Q³ α-cristobalite SiO$_{2}$(101) surface (4.9 SiOH nm⁻²), band of the bend of OH bonded to Si (the higher in wavenumber of 2 such; one mode per cell) at the reacting site after the step O-HfBr3* + NH3 → O-HfBr2(NH2)* + HBr (earlier: HfBr4 binds at O-H and loses Br as HBr), slab model with a cell area of 1.6 nm²; HSE06-D3(BJ) (remark: not checked against measurements; the product may have lower forms); absolute IR intensity A per cell (E-field perpendicular to the surface) 21 km/mol